Simulation summary

[r2SCAN] AlGaN5Y3 (R3m): volumetric mass density = 4.731 g/cm3, nearest-neighbor distance averaged over all atoms = 2.074 Å, unit cell dimension a = 3.481 Å, lattice constant c = 43.51 Å, Y-site bond length averaged over the 4 nearest neighbours = 2.223 Å
[HSE06] Cd2HgMg2S6Zn (Cm): volumetric mass density = 4.287 g/cm3, nearest-neighbor distance averaged over all atoms = 2.443 Å, unit cell dimension a = 15.00 Å, b-axis length = 4.062 Å, lattice constant c = 9.641 Å, cell angle beta (conventional cell) = 105.1 °
[PBEsol] Cu2Al2Te3S (C2): volumetric mass density = 5.084 g/cm3, nearest-neighbor distance averaged over all atoms = 2.387 Å, unit cell dimension a = 12.86 Å, b-axis length = 5.796 Å, lattice constant c = 5.818 Å, cell angle beta (conventional cell) = 116.1 °
[r2SCAN] ScSiY (P4/nmm): volumetric mass density = 3.921 g/cm3, nearest-neighbor distance averaged over all atoms = 2.943 Å, unit cell dimension a = 4.200 Å, lattice constant c = 7.776 Å, Si-site bond length averaged over the 9 nearest neighbours = 2.985 Å